Simulation summary

We ran PET-OMat-S (machine-learned potential) on V5Pb (Cmmm) and found that its polycrystalline shear modulus in the Voigt-Reuss-Hill approximation is 64.58 GPa, its Young's modulus E in the Hill approximation is 169.4 GPa, its polycrystalline Poisson's ratio ν (Hill average) is 0.312, its polycrystalline longitudinal sound velocity is 5.285 km/s, its transverse sound velocity vt of the polycrystalline aggregate is 2.765 km/s and its Debye temperature ΘD from the average sound velocity is 372.3 K.
When NbNiCo₄ (No. 216) is calculated with MACE-MPA-0 (machine-learned potential), the polycrystalline shear modulus in the Voigt-Reuss-Hill approximation is 93.70 GPa, the Young's modulus E in the Hill approximation is 249.0 GPa, the C11 is 355.2 GPa, the C12 is 186.0 GPa, the C44 is 100.3 GPa and the polycrystalline Poisson's ratio ν (Hill average) is 0.329.
When AuRhO₂ (No. 194) is calculated with MACE-MPA-0 (machine-learned potential), the polycrystalline shear modulus in the Voigt-Reuss-Hill approximation is 45.07 GPa, the Young's modulus E in the Hill approximation is 122.2 GPa, the C11 is 182.5 GPa, the C12 is 107.6 GPa, the C13 is 102.1 GPa and the C33 is 314.4 GPa.
When Ta2MoSi6 (C222) is calculated with PET-OMat-S (machine-learned potential), the polycrystalline shear modulus in the Voigt-Reuss-Hill approximation is 134.3 GPa, the Young's modulus E in the Hill approximation is 326.4 GPa, the polycrystalline Poisson's ratio ν (Hill average) is 0.215, the polycrystalline longitudinal sound velocity is 6.764 km/s, the transverse sound velocity vt of the polycrystalline aggregate is 4.077 km/s and the Debye temperature ΘD from the average sound velocity is 552.9 K.
When PtIrSi (No. 216) is calculated with PET-OMAD-S (machine-learned potential), the polycrystalline shear modulus in the Voigt-Reuss-Hill approximation is 87.69 GPa, the Young's modulus E in the Hill approximation is 234.8 GPa, the C11 is 444.1 GPa, the C12 is 142.8 GPa, the C44 is 60.06 GPa and the polycrystalline Poisson's ratio ν (Hill average) is 0.339.
When La₂B₂O₄SeS (No. 8) is calculated with SevenNet-0 (machine-learned potential), the polycrystalline shear modulus in the Voigt-Reuss-Hill approximation is 12.79 GPa, the Young's modulus E in the Hill approximation is 35.07 GPa, the polycrystalline Poisson's ratio ν (Hill average) is 0.371, the polycrystalline longitudinal sound velocity is 4.199 km/s, the transverse sound velocity vt of the polycrystalline aggregate is 1.901 km/s and the Debye temperature ΘD from the average sound velocity is 226.8 K.
We ran PET-OMAD-S+D3(BJ) (machine-learned potential) on TiSiC2 (P63mc) and found that its polycrystalline shear modulus in the Voigt-Reuss-Hill approximation is 75.44 GPa, its Young's modulus E in the Hill approximation is 199.5 GPa, its C11 is 326.6 GPa, its C12 is 110.6 GPa, its C13 is 129.2 GPa and its C33 is 294.0 GPa.
We ran PET-OMat-S (machine-learned potential) on SnPb₅SiC (No. 82) and found that its polycrystalline shear modulus in the Voigt-Reuss-Hill approximation is 14.20 GPa, its Young's modulus E in the Hill approximation is 38.00 GPa, its C11 is 51.99 GPa, its C12 is 34.84 GPa, its C13 is 32.25 GPa and its C33 is 50.24 GPa.
When Li₃HF₂ (No. 71) is calculated with GGA-PBEsol, the polycrystalline shear modulus in the Voigt-Reuss-Hill approximation is 48.74 GPa, the Young's modulus E in the Hill approximation is 114.5 GPa, the polycrystalline Poisson's ratio ν (Hill average) is 0.175, the polycrystalline longitudinal sound velocity is 7.748 km/s and the transverse sound velocity vt of the polycrystalline aggregate is 4.862 km/s.
When Ba2SH2 (P-3m1) is calculated with PET-OMAD-S (machine-learned potential), the polycrystalline shear modulus in the Voigt-Reuss-Hill approximation is 17.50 GPa, the Young's modulus E in the Hill approximation is 45.14 GPa, the C11 is 58.53 GPa, the C12 is 21.75 GPa, the C13 is 26.15 GPa and the C33 is 57.21 GPa.
When Pt₂Pd₂Mg (No. 71) is calculated with PET-OMat-S (machine-learned potential), the polycrystalline shear modulus in the Voigt-Reuss-Hill approximation is 57.91 GPa, the Young's modulus E in the Hill approximation is 155.6 GPa, the polycrystalline Poisson's ratio ν (Hill average) is 0.343, the polycrystalline longitudinal sound velocity is 4.262 km/s, the transverse sound velocity vt of the polycrystalline aggregate is 2.082 km/s and the Debye temperature ΘD from the average sound velocity is 278.7 K.
We ran MACE-MPA-0 (machine-learned potential) on In₂Ga₃P₃Te₃ (No. 25) and found that its polycrystalline shear modulus in the Voigt-Reuss-Hill approximation is 21.74 GPa, its Young's modulus E in the Hill approximation is 56.38 GPa, its polycrystalline Poisson's ratio ν (Hill average) is 0.297, its polycrystalline longitudinal sound velocity is 3.869 km/s, its transverse sound velocity vt of the polycrystalline aggregate is 2.080 km/s and its Debye temperature ΘD from the average sound velocity is 229.1 K.
When Fr3CsBr4Cl4 (Amm2) is calculated with GGA-PBEsol, the polycrystalline shear modulus in the Voigt-Reuss-Hill approximation is 4.72 GPa, the Young's modulus E in the Hill approximation is 12.13 GPa, the largest normal-mode wavenumber at the simulation cell's Brillouin-zone center is 240.8 1/cm, the ΔE_mix vs. C2/m FrBrCl and C2/m CsBrCl is 0.483 meV per atom, the polycrystalline Poisson's ratio ν (Hill average) is 0.284 and the polycrystalline longitudinal sound velocity is 1.926 km/s.
We ran GGA-PBEsol on Ga3AlAs2Sb2 (Pmm2) and found that its polycrystalline shear modulus in the Voigt-Reuss-Hill approximation is 33.50 GPa, its Young's modulus E in the Hill approximation is 84.50 GPa, its polycrystalline Poisson's ratio ν (Hill average) is 0.261, its empirically estimated Vickers hardness is 5.058 GPa, its polycrystalline longitudinal sound velocity is 4.508 km/s and its transverse sound velocity vt of the polycrystalline aggregate is 2.563 km/s.
When ordered Sr₀.₅Ca₀.₅SO₄ (No. 148) is calculated with SevenNet-0 (machine-learned potential), the polycrystalline shear modulus in the Voigt-Reuss-Hill approximation is 23.04 GPa, the Young's modulus E in the Hill approximation is 60.27 GPa, the C11 is 86.62 GPa, the C12 is 47.36 GPa, the C13 is 37.14 GPa and the C33 is 63.36 GPa.
We ran r²SCAN on VRhGe (No. 216) and found that its polycrystalline shear modulus in the Voigt-Reuss-Hill approximation is 65.91 GPa, its Young's modulus E in the Hill approximation is 176.9 GPa, its C11 is 247.6 GPa, its C12 is 156.4 GPa and its C44 is 84.35 GPa.
We ran MACE-MPA-0 (machine-learned potential) on Co6Zn3Sn2Pb (Immm) and found that its polycrystalline shear modulus in the Voigt-Reuss-Hill approximation is 52.54 GPa, its Young's modulus E in the Hill approximation is 140.3 GPa, its largest normal-mode wavenumber at the simulation cell's Brillouin-zone center is 214.1 1/cm, its ΔE_mix vs. Fm3̄m Co₂ZnSn and Fm3̄m Co₂ZnPb is -0.155 meV per atom, its polycrystalline Poisson's ratio ν (Hill average) is 0.335 and its polycrystalline longitudinal sound velocity is 4.593 km/s.
We ran SevenNet-0 (machine-learned potential) on Fe₂Co₃Ni (No. 99) and found that its polycrystalline shear modulus in the Voigt-Reuss-Hill approximation is 82.58 GPa, its Young's modulus E in the Hill approximation is 216.8 GPa, its C11 is 328.9 GPa, its C12 is 67.27 GPa, its C13 is 158.5 GPa and its C33 is 334.0 GPa.
When BeZn2STe2 (P63mc) is calculated with PET-OMat-S+D3(BJ) (machine-learned potential), the polycrystalline shear modulus in the Voigt-Reuss-Hill approximation is 28.55 GPa, the Young's modulus E in the Hill approximation is 73.62 GPa, the C11 is 96.46 GPa, the C12 is 39.41 GPa, the C13 is 31.24 GPa and the C33 is 130.1 GPa.
When Ta₂ZrGe₆ (No. 21) is calculated with SevenNet-l3i5 (machine-learned potential), the polycrystalline shear modulus in the Voigt-Reuss-Hill approximation is 69.92 GPa, the Young's modulus E in the Hill approximation is 177.0 GPa, the polycrystalline Poisson's ratio ν (Hill average) is 0.266, the polycrystalline longitudinal sound velocity is 4.783 km/s, the transverse sound velocity vt of the polycrystalline aggregate is 2.701 km/s and the Debye temperature ΘD from the average sound velocity is 347.1 K.
When Hf₂AlN MAX phase is calculated with PET-OMat-S (machine-learned potential), the polycrystalline shear modulus in the Voigt-Reuss-Hill approximation is 97.98 GPa, the Young's modulus E in the Hill approximation is 241.7 GPa, the C11 is 277.2 GPa, the C12 is 74.12 GPa, the C13 is 100.0 GPa and the C33 is 258.6 GPa.
We ran SevenNet-l3i5 (machine-learned potential) on VFeCoZn (No. 216) and found that its polycrystalline shear modulus in the Voigt-Reuss-Hill approximation is 34.54 GPa, its Young's modulus E in the Hill approximation is 98.83 GPa, its C11 is 252.2 GPa, its C12 is 231.5 GPa, its C44 is 72.59 GPa and its polycrystalline Poisson's ratio ν (Hill average) is 0.431.
We ran PET-MAD-S 1.6 (machine-learned potential) on ordered InP₀.₆As₀.₄ (No. 160) and found that its polycrystalline shear modulus in the Voigt-Reuss-Hill approximation is 27.16 GPa, its Young's modulus E in the Hill approximation is 70.98 GPa, its C11 is 103.7 GPa, its C12 is 42.75 GPa, its C13 is 36.55 GPa and its C33 is 111.7 GPa.
When Y2RhNi (P4/mmm) is calculated with PET-OMat-S (machine-learned potential), the polycrystalline shear modulus in the Voigt-Reuss-Hill approximation is 35.92 GPa, the Young's modulus E in the Hill approximation is 95.31 GPa, the C11 is 152.4 GPa, the C12 is 58.27 GPa, the C13 is 64.79 GPa and the C33 is 144.8 GPa.